| compound | symmetry | system | theory | remark | ⟨v_F⟩ [×10⁵ m/s] |
|---|---|---|---|---|---|
| A15 Mo₃Ir | - | at the r2SCAN equilibrium geometry | r2SCAN + SOC | the lattice has imaginary phonons at 295 K in one or more functionals | 3.27 |
| NaPt₃B | P6/mmm, #191 | at the r2SCAN equilibrium geometry | r2SCAN meta-GGA | - | 8.07 |
| Ti₃AuH₃ | Pm3̄n, #223 | at the r2SCAN equilibrium geometry | HSE06 hybrid DFT | - | 4.80 |
| CaPtAs | I41md | r2SCAN structure | r2SCAN + SOC | - | 4.74 |
| Sc4Ir7Ge6 | Im-3m | r2SCAN structure | r2SCAN + SOC | - | 3.06 |
| Sc₃RhC₄ | C2/m, #12 | relaxed using the r2SCAN functional, c the shortest axis and b the longest | r2SCAN + SOC | - | 3.44 |
| Zr₅CuSb₃ | P6₃/mcm, #193 | at the r2SCAN equilibrium geometry | r2SCAN meta-GGA | - | 4.03 |
| rocksalt yttrium monoselenide | Fm3̄m, #225 | at the r2SCAN equilibrium geometry | r2SCAN meta-GGA | the lattice has imaginary phonons at 295 K in one or more functionals | 9.14 |
| LiLuSn | P6₃mc, #186 | at the r2SCAN equilibrium geometry | r2SCAN + SOC | - | 4.66 |
| Lu₂Ni₃Si₅ | Ibam, #72 | relaxed using the r2SCAN functional, c the shortest axis and b the longest | LAK | - | 5.45 |
| Ca₄Rh₃H₁₂ | Im3̄m, #229 | at the r2SCAN equilibrium geometry | DFT (PBEsol) | - | 8.18 |
| Hf₃Te₂ | I4/mmm, #139 | at the r2SCAN equilibrium geometry | r2SCAN + SOC | without dispersion, so weakly bound layers or chains may lie too far apart | 4.96 |
| Ca₃Ni₄Ga₄ | I4̄3m, #217 | at the r2SCAN equilibrium geometry | HSE06 hybrid DFT | - | 5.27 |
| PtGa | P2₁3, #198 | at the r2SCAN equilibrium geometry | HSE06 hybrid DFT | - | 6.58 |
| SrNi₂As₂ | I4/mmm, #139 | at the r2SCAN equilibrium geometry | r2SCAN + SOC | - | 4.87 |
| LaTiGe₃ | P6₃/mmc, #194 | at the r2SCAN equilibrium geometry | LAK | - | 5.40 |
| L12 YPd3 | Pm-3m | r2SCAN structure | DFT (PBEsol) | - | 6.22 |
| Lu8Te | P-62m | r2SCAN structure | HSE06 hybrid DFT | - | 4.04 |
| Li2PtH2 | Immm | r2SCAN structure, axes a < b < c | HSE06 hybrid DFT | - | 12.1 |
| V₂IrB₂ | Pnnm, #58 | relaxed using the r2SCAN functional, c the shortest axis and b the longest | DFT (PBEsol) | - | 3.05 |
| Lu₅Pt₃ | P6₃/mcm, #193 | at the r2SCAN equilibrium geometry | HSE06 hybrid DFT | - | 3.59 |
| Rh₂MoO₆ | P4₂/mnm, #136 | at the r2SCAN equilibrium geometry | r2SCAN + SOC | it has a gap, or nearly one, in some functional, so may be no metal | 1.67 |
| BaPd2P4 | I4/mmm | r2SCAN structure | r2SCAN meta-GGA | - | 5.39 |
| LuNiGe | Pnma, #62 | r2SCAN-relaxed structure, b < a < c | LAK | - | 4.84 |